We ran HSE06 on AgGaGe2Se6 (space group Cc) and found that its calculated minimum direct band gap is 2.19 eV and its calculated electronic band gap E_g with SOC included is 2.15 eV. Measurements on AgGaGe2Se6 (Fdd2) find an optical gap of 2.24 eV (single crystal, 200 K) and an optical gap of 2.15 eV (single crystal, 300 K).